First-principles data

| compound | symmetry | system | method | IP [eV] |
|---|---|---|---|---|
| ordered AlP0.5Sb0.5(11-20) surface | P3m1, no. 156 | 4.1 Å film | PBEsol | 5.54 |